## amorphous In-Zn oxide (In:Zn = 1:5), Zn atom (bonded to 4 O; 3.31 Å from the defect) at an O vacancy holding one H (charge -1; as H on metal; the missing O was bonded to 1 In and 3 Zn; nearest metals Zn at 1.7 Å, Zn at 1.9 Å, In at 2.1 Å, Zn at 2.6 Å and Zn at 2.9 Å)
LAK on r2SCAN geometries results
remark: such values missed their lab check; a learned potential made the glass; it may ionize in a larger cell; metals trap two of the electrons, and in HSE06 such forms are almost never as stable as charge +1
quadrupole coupling C_Q of ⁶⁷Zn: -14.1 MHz

## a-Ga-Zn-O (cation ratio Ga:Zn = 1:1), Zn atom (bonded to 3 O; to 4 O without the defect; 1.81 Å from the defect) at an O vacancy (charge 0; the missing O was bonded to 1 Ga and 2 Zn; nearest metals Ga at 1.4 Å, Zn at 1.5 Å, Zn at 1.8 Å, Ga at 3.3 Å and Ga at 3.4 Å)
r2SCAN results
remark: not checked against measurements; a learned potential made the glass; with the core hole its sign may differ
initial-state Zn 1s binding-energy shift (relative to its element's mean in the defect-free film): 0.61 eV
initial-state Zn 1s binding-energy shift (relative to the same atom without the defect): 0.84 eV

## a-Ga-Zn-O (cation ratio Ga:Zn = 5:1), O atom (bonded to 2 Ga and 1 Zn; 3.72 Å from the defect) at an O vacancy holding two H (charge +2; as one H on metal and a hydroxyl; the missing O was bonded to 3 Ga; nearest metals Ga at 1.8 Å, Ga at 2.0 Å, Ga at 2.2 Å, Ga at 3.1 Å and Zn at 3.6 Å)
r2SCAN results
remark: such values missed their lab check; a learned potential made the glass
quadrupole coupling C_Q of ¹⁷O: 5.70 MHz
field-gradient asymmetry η: 0.26

## an extra Sn atom in organosilicate glass (SiCOH) with one methyl group to three Si, charge 0, mean over cells' lowest sites
r2SCAN results
remark: not checked against measurements; the glass is a bond-switching model
solution energy (against bulk Sn): 2.20 eV
solution energy (against a free Sn atom): -0.92 eV

## 2H-decorated Si vacancy near the Si4O5N2/Si(001) interface, located in Si, interface 1 at a distance of 1.0 Å
HSE06 results
remark: one site in one model; one charge is only metastable; this method missed its lab check
transition level above valence band of Si (+2/+1): -0.13 eV
transition level above valence band of Si (-1/-2): 1.51 eV

## substrate-free Hf0.5Zr0.5O2 film 3 cation layers thick, cut parallel to the (101) plane of the tetragonal P42/nmc crystal, indexing cell 3.6 × 3.6 × 5.2 Å, alternate-plane Hf/Zr order, substitution per face: 4 × (2 F for one O) per 45 Å²
HSE06 on r2SCAN+rVV10 geometries results
remark: not checked against measurements; it may have no barrier to the lower form; only metastable; the k-mesh can miss a band edge
electron affinity (from the bulk band edge, face with the higher vacuum level): 5.43 eV
electron affinity (from the bulk band edge, face with the lower vacuum level): 5.37 eV

## reconstructed C54 TiSi2(001) slab with 3.8 S per nm² adsorbed, surface area of 1.57 nm² per cell
rev-vdW-DF2//r2SCAN+rVV10 results
remark: a rebuilt layer, which a real surface needn't reach
work function: 4.41 eV
change in work function from the unmodified surface: -0.18 eV

## amorphous InGaZnO4 with 6.9 OH per nm², band of the Al-O stretch of O bonded to Al and two Zn (one mode per cell) at the reacting site after the step O-H* + O-AlCl2* → (O)2AlCl* + HCl (earlier: AlCl3 monomer binds at O-H and loses Cl as HCl), 1.2 nm² cell
r2SCAN+rVV10 results
remark: such values missed their lab check in r2SCAN+rVV10; one small patch, and a learned potential made the glass; other bonds also changed, which the equation doesn't show; the product may have lower forms
harmonic wavenumber: 827 cm-1

## O vacancy near the interface of orthorhombic Hf0.5Zr0.5O2(100) on amorphous Al2O3, z = 5.1 Å into a-Al2O3 (z = 0 at interface 2), bonding neighbors: 3 Al
HSE06 results
remark: one site in one model; a lower structure may be missing; this method missed its lab check; includes rebonding
mass-weighted displacement ΔQ between the charge states (+2/0): 11.7 amu^½ Å

## unterminated amorphous Al2O3, one impact of a neutral 50 eV Ar atom, incident at 90° to the surface plane, undeflected path 0.79 Å from O and 0.88 Å from Al, respectively 0.6 and 1.2 Å beneath the highest host atom, depth positive below that atom, target temperature 0 K
r2SCAN molecular dynamics results
remark: one trajectory, not a mean; a learned potential made the glass
kinetic energy of the projectile (at 31.6 fs): 2.61 eV
kinetic energy of the projectile (at 52.6 fs): 1.22 eV
kinetic energy of the projectile (at 79.8 fs): 1.53 eV
kinetic energy of the projectile (at 101.3 fs): 2.02 eV
kinetic energy of the projectile (at 139.3 fs): 2.20 eV
kinetic energy of the projectile (at 157.9 fs): 2.19 eV

## SiHI3* → SiHI2* + I* step on Ni-terminated δ-Ni2Si(100), indexed with b < a < c, at an Si precoverage of 15.3 nm⁻², in-plane cell area 1.05 nm²
optB88-vdW//rev-vdW-DF2 results
remark: not checked against measurements
reaction energy (each species adsorbed separately): -1.10 eV

## reaction Al(dmap)(CH3)2* → Al(CH3)2* + dmap* on Cu(111), dmap: 1-dimethylamino-2-propoxide
optB88-vdW//rev-vdW-DF2 results
remark: the same calculation in rev-vdW-DF2 missed its lab check; DFT didn't follow the whole path
activation barrier from the adsorbed reactant: 1.15 eV
energy of the transition state relative to the gas-phase reactant: 0.02 eV